PBE0-D3(BJ) on r2SCAN+rVV10 geometries run on PSG with a cation fraction P/(P + Si) of 1/9 (model Si32P4O74), reaction P-O + HBr → P-Br + H-O of one molecule with one P-O bond, for cleavage of one typical 1.54 Å bond between the P under attack (bound to 4 O) and the departing O (bound to 1 P and 1 Si, bond angle 157°) (remark: the glass is a bond-switching model) finished: calculated gap of the cell at Γ (before the molecule comes) = 7.85 eV, calculated gap of the cell at Γ (with the molecule beside it, before it reacts) = 7.38 eV, calculated gap of the cell at Γ (at the transition state) = 5.55 eV, calculated gap of the cell at Γ (in the product) = 7.55 eV
r2SCAN+rVV10 run on α-cristobalite SiO2(101) slab bearing 4.9 single silanols (≡Si-OH) per square nanometer of surface, band of the Si-O stretch of OH bonded to Si (mixed with the motion of the slab's own bonds; bend of OH bonded to Si; the higher in wavenumber of 2 such; 2 modes per cell) at the reacting site after the step O-SiH2I* + H2O → O-SiH2(OH)* + HI (earlier: SiH2I2 binds at O-H and loses I as HI), cell covering 1.6 square nanometres (remark: such values missed their lab check in r2SCAN+rVV10; the product may have lower forms) finished: harmonic wavenumber (intensity-weighted mean) = 953 cm-1
DFT-r2SCAN run on Hf at the coincidence-site-lattice interface Ru(0001)/β-Si3N4(0001), A = 1.58 nm² per solute, coincidence lattice of 25:3 surface meshes, azimuthal rotation 30°, Si3N4 strained by 2.6% and 2.6% (remark: not checked against measurements; an idealized interface, with no sites tried inside the Si3N4; the fracture surfaces are metastable) finished: free-surface segregation energy from a substitutional site in bulk Ru (negative if bound) (solute on the Ru fracture surface) = -1.25 eV
rev-vdW-DF2 + harmonic transition-state theory run on B out-diffusion at the stepped Rh(211) surface, 1.4 × 10¹⁴ B atoms/cm², migration from the most favorable site 2.15–4.3 Å deep to the most favorable one no deeper than 2.15 Å (remark: not checked against measurements) finished: log10 of the rate constant in s⁻¹ (200 °C) = -6.6, log10 of the rate constant in s⁻¹ (300 °C) = -3.2, log10 of the rate constant in s⁻¹ (400 °C) = -0.7
rev-vdW-DF2 run on *CH3O → *HCHO + *H on NiAl(100) (Al-terminated) (remark: not checked against measurements) finished: reaction energy (each species adsorbed separately) = -0.07 eV
r2SCAN+rVV10 run on pristine cobalt (0001) substrate, surface Co atom (bonded to 9 Co, and to Cl of the adsorbate; 0.1 Å above the adsorbate-free surface's top heavy atom; one of 6 alike) beside the adsorbed product of the step SiH2Cl* → SiH2* + Cl* (earlier: SiH2Cl2 dissociates at its bond to Cl), areal coverage of 1.19 per square nanometer (remark: the product may have lower forms) finished: shortest bond length Co-Co = 2.39 Å, longest bond length Co-Co = 2.54 Å, bond length Co-Cl (to the adsorbate) = 2.34 Å
RPBE//r2SCAN+rVV10 run on NH2/NH-terminated β-Si3N4(10-10) (4.5 NH2/nm², 4.5 NH/nm²), etch step (*N)3SiF + HF(g) + NH3(g) → (*N)2SiF2 + *NH + NH3(g) (HF breaking the Si-N back bond, with NH3 as the proton's relay), computational cell spanning 1.32 nm² in the surface plane (remark: not checked against measurements) finished: co-adsorption energy of both molecules before reaction (negative if bound) = -0.71 eV, reaction energy (from the separated reactants to the separated products) = 0.00 eV, reaction energy (from the separated reactants to the separated products, at the best site found) = -0.30 eV, reaction energy (from the separated reactants to the adsorbed products, before desorption) = -0.06 eV
rev-vdW-DF2 run on SiBrCl2* → SiCl2* + Br* on the Sc/Si-terminated ScSi(010) surface (lattice constants c < a < b) finished: Si-Br distance in the transition state (breaking bond) = 3.90 Å, magnitude of the transition state's imaginary frequency (rigid slab) = 38 cm-1, net Bader charge on the adsorbate in the transition state = -1.30 e, zero-point correction to the forward barrier = 0.00 eV
HSE06 on r2SCAN geometries run on amorphous 1:1:2 indium-gallium-zinc oxide, Zn atom (bonded to 4 O at 1.90 to 2.20 Å), sample 8, generated by quenching, no defect introduced (remark: such values missed their lab check; a learned potential made the glass; the sign means little, as η is near 1) finished: quadrupole coupling C_Q of ⁶⁷Zn = 29.0 MHz
DFT-r2SCAN run on amorphous 2:1:1 indium-gallium-zinc oxide, In atom (bonded to 5 O; to 6 O without the defect; 3.19 Å from the defect) at interstitial H (charge +1; as a hydroxyl; nearest metals Zn at 2.6 Å, In at 2.7 Å, In at 3.0 Å, In at 3.0 Å and In at 3.0 Å) (remark: such values missed their lab check, which had only other elements; a learned potential made the glass; includes a lasting rearrangement of the glass) finished: quadrupole coupling C_Q of ¹¹⁵In = 260 MHz, field-gradient asymmetry η = 0.85
ωB97M-V//r2SCAN+rVV10 run on fluorinated bixbyite Y2O3(111) with 3.1 F/nm², reaction Y* + 3 F* + 3 SiI4(g) → Y vacancy + YI3(g) + 3 SiFI3(g) at a top Y atom (originally bonded to 3 O and 3 F), simulation cell with a 1.94 nm² cross-section parallel to the surface (remark: r2SCAN+rVV10 missed its lab check on which materials etch) finished: overall reaction energy per atom removed = 7.59 eV
r2SCAN+rVV10 run on one C atom on free-standing graphene with a six-atom hole (one ring) whose 6 rim atoms each carry one H (remark: a lower site may be missing; only between two bound sites, not for getting free; leaving the opening costs more; changing places with one of the sheet's atoms may be far easier) finished: zero-point correction to the barrier to pass through the sheet from where it lands = -0.06 eV
r2SCAN+rVV10 run on a 6-atom Nb cluster on bare tetragonal W2N(001), of the β-Mo2N type, unreacted with the surface (remark: this method missed its lab check; a larger cell may hold a lower, longer shape; rests on an intact structure that is metastable against reacting with the surface; the slab's magnetism may be an artefact; the surface is metastable, as it has a lower form) finished: energy of the heaped or upright form less the flat-lying form = 0.58 eV
DFT-r2SCAN run on clean Ge(100)-p(2×2) buckled-dimer surface after addition of 6.3 Br atoms per nm², recoil ejection of Br from the surface, Br recoil perpendicular to and away from the surface, outermost site, 1 Br–Ge surface bond, cell area 1.28 nm², 0 K finished: length of its Br-Ge bond to the surface (before the kick) = 2.31 Å, Bader charge of the kicked Br (before the kick) = -0.40 e
r2SCAN-D4//rev-vdW-DF2 run on solid Fe(C11H16N)2, molecular crystal, space group P21212, 2 formula units per primitive cell (remark: the same calculation in rev-vdW-DF2 missed its lab check on differences between like compounds; melting and decomposition are ignored; this method overstates metal-organics' vapor pressures, on average over tenfold) finished: log10 of the vapor pressure in Pa (25 °C) = -3.2, log10 of the vapor pressure in Pa (150 °C) = 2.8, log10 of the vapor pressure in Pa (200 °C) = 4.2, log10 of the vapor pressure in Pa (250 °C) = 5.4, sublimation temperature at a vapor pressure of 1 Torr = 405 K
optB88-vdW//rev-vdW-DF2 run on elementary step SiH2F2* → SiH2F* + F* on the Si-terminated ZrSi2(021) surface, axes c < a < b (remark: the same calculation in rev-vdW-DF2 missed its lab check; DFT didn't follow the whole path) finished: activation barrier from the adsorbed reactant = 0.36 eV, energy of the transition state relative to the gas-phase reactant = 0.00 eV
DD-PBE0 on HSE06 geometries run on GaP, titanium incorporated on the gallium sublattice (TiGa), charge 0, spin 1/2, about D2 symmetry, nucleus: P with 4 Ga at 2.35 to 2.36 Å, 5.97 Å from the atom with the most spin, mean of 4 alike finished: net spin on the atom (in its Voronoi cell) = 0.002 electrons
ωB97M(2) with measured sublimation enthalpies run on the reaction 3 WOF4(g) + 3/4 (CH3)3CNH2(g) → W(s) + 2 WF6(g) + 3 CO(g) + 33/8 H2(g) + 3/8 N2(g) (remark: the same calculation in ωB97M-V missed its lab check) finished: reaction enthalpy at 298 K = 6.33 eV
LAK on r2SCAN geometries run on P-doped InGaZnO4 (R3m, 11.1% of In sites substituted, 1.4×10²¹ cm⁻³), Ga and Zn ordered into separate layers, periodic C_1h impurity centers in the neutral charge state, lattice vectors from r2SCAN before doping, SOC off (remark: not checked against measurements; another form is close in energy, and other methods may prefer it) finished: calculated mean energy of the impurity band in the gap (above the valence band edge) = 1.11 eV, calculated bottom of the impurity band in the gap (above the valence band edge) = 0.87 eV, calculated top of the impurity band in the gap (above the valence band edge) = 1.17 eV, filling of the impurity band in the gap = 100 %, share on P of the impurity band in the gap = 32 %, share on P's neighbors of the impurity band in the gap = 52 %
rev-vdW-DF2//r2SCAN+rVV10 run on MoCl5 adsorption on clean Ia-3 In2O3(111), coverage 0.56 per nm², reacted: split into MoOCl3 (with O from the surface, on In and O) and 2 × Cl (on In), 2 Mo-Cl bonds opened (remark: not checked against measurements; other products may be lower) finished: reactive adsorption energy from the gas (negative if exothermic) = -5.10 eV
DFT-r2SCAN run on amorphous 1:3:6 indium-gallium-zinc oxide, Zn atom (bonded to 4 O; 3.62 Å from the defect) at interstitial H (charge -1; as a hydroxyl; nearest metals Zn at 2.4 Å, In at 2.6 Å, Ga at 2.6 Å, Ga at 2.6 Å and Zn at 2.7 Å) (remark: such values missed their lab check; a learned potential made the glass; metals trap two of the electrons, and in HSE06 such forms are almost never as stable as charge +1) finished: quadrupole coupling C_Q of ⁶⁷Zn = -28.9 MHz, field-gradient asymmetry η = 0.68
r2SCAN-D4//ωB97X-D3(BJ) run on gas-phase abstraction reaction between Ir(Me-amd)(CO)2 and chlorine atoms producing Ir(CH3NC(CH3)NCH2)(CO)2 plus HCl, Me-amd: N,N'-dimethylacetamidinate (remark: the same calculation in ωB97M-V missed its lab check on transition metals' reaction enthalpies) finished: reaction enthalpy at 298 K = -81.3 kJ/mol
DFT-r2SCAN run on amorphous In-Ga mixed oxide with a molar In-to-Ga ratio of 1:2, O atom (bonded to 1 In and 2 Ga; 3.46 Å from the defect) at an O vacancy holding one H (charge -1; as H on metal; the missing O was bonded to 3 Ga; nearest metals Ga at 1.9 Å, Ga at 2.1 Å, Ga at 2.4 Å, Ga at 2.7 Å and Ga at 3.4 Å) (remark: not checked against measurements; a learned potential made the glass; it may ionize in a larger cell; metals trap two of the electrons, and in HSE06 such forms are almost never as stable as charge +1; without the cell's charged background, about 0.2 eV higher per unit of positive charge; with the core hole its sign may differ) finished: initial-state O 1s binding-energy shift (relative to its element's mean in the defect-free film) = -0.08 eV, initial-state O 1s binding-energy shift (relative to the same atom without the defect) = 0.21 eV
DFT-r2SCAN run on CuInP2S6-type monolayer of CuSbP2S6, relaxed from a polar start, dipole up (remark: not checked against measurements) finished: calculated band gap = 2.00 eV
DD-PBE0 on HSE06 geometries run on 3C-SiC (F-43m), nitrogen-vacancy pair (NC–VSi), 3C, q = -1, S = 1, ~C_3v (remark: such values missed their lab check; not corrected for spin contamination) finished: zero-field splitting D (spin-spin part only) = 1874 MHz, size of the zero-field splitting E (spin-spin part only) = 0.00 MHz
DD-r2SCAN + one-dimensional multiphonon theory with HSE06 coupling run on baddeleyite (ZrO2), chlorine incorporated on the oxygen sublattice (ClO), O site with 3 Zr ligands, mean bond length 2.09 Å, net spin moment 0 μB when the charge is +1 and 1 μB when it is 0 (remark: from an extrapolated curve; near or past the s-wave limit, so it only shows fast capture; such values missed their lab check badly, and real capture can be far faster) finished: direct multiphonon capture cross-section at 300 K (electron capture at charge +1) = 1.7e-12 cm²
DFT-r2SCAN run on amorphous Ga-Zn oxide (Ga:Zn = 5:1), Zn atom (bonded to 4 O; 3.08 Å from the defect) at an O vacancy (charge 0; the missing O was bonded to 3 Ga; nearest metals Ga at 1.4 Å, Ga at 1.6 Å, Ga at 2.0 Å, Ga at 2.8 Å and Zn at 3.1 Å) (remark: not checked against measurements; a learned potential made the glass; with the core hole its sign may differ) finished: initial-state Zn 1s binding-energy shift (relative to its element's mean in the defect-free film) = 0.42 eV, initial-state Zn 1s binding-energy shift (relative to the same atom without the defect) = 0.01 eV
ωB97M-V//ωB97X-D3(BJ) run on the gas-phase dissociation CoCp(CO)(NMe3) → CoCp(NMe3) + CO (remark: not checked against measurements; a ground state's spin is unsure) finished: bond dissociation energy at 0 K = 1.04 eV
HSE06 on r2SCAN geometries run on amorphous In-Ga mixed oxide with a molar In-to-Ga ratio of 3:1, In atom (bonded to 5 O; 3.96 Å from the defect) at an O vacancy (charge +2; the missing O was bonded to 3 In and 1 Ga; nearest metals In at 1.9 Å, In at 2.2 Å, Ga at 2.4 Å, In at 2.6 Å and In at 3.3 Å) (remark: such values missed their lab check, which had only other elements; a learned potential made the glass) finished: quadrupole coupling C_Q of ¹¹⁵In = 202 MHz
HSE06 on r2SCAN geometries run on cubic SrTiO3 (Pm-3m) with F on 2.08% of the O sites (1.0×10²¹ cm⁻³), periodic array of neutral dopants, at the undoped r2SCAN lattice, no spin-orbit coupling (remark: not checked against measurements; forms that distort the whole host were lower) finished: dopant scattering potential for electrons (rms matrix element times cell volume, between states 0.80 Å⁻¹ apart and 0.09 eV from the band edge) = 4 eV Å³
B3LYP-D4/C-PCM run on second TS in the aqueous In-N bond-breaking reaction between HF and the In(NH2)2(NH3)-NHIn(NH2)2(NH3) cluster model of InN, 3 further explicit waters, etchant at 1 mol/L, a path on which the metal first binds the new group; at this point: In-N breaks finished: In-N distance (bond to the leaving group) = 3.099 Å, magnitude of the imaginary frequency = 134 cm-1
DFT-r2SCAN run on ZrSiO4 (I4_1/amd), rhenium incorporated on the silicon sublattice (ReSi) finished: distance from the Re atom to its nearest neighbour, O (charge 0) = 1.87 Å, displacement of the Re atom from the lattice site (charge 0) = 0.00 Å, distance from the Re atom to its nearest neighbour, O (charge -3) = 1.86 Å, displacement of the Re atom from the lattice site (charge -3) = 0.65 Å, distance from the Re atom to its nearest neighbour, O (charge -5) = 1.98 Å, displacement of the Re atom from the lattice site (charge -5) = 0.62 Å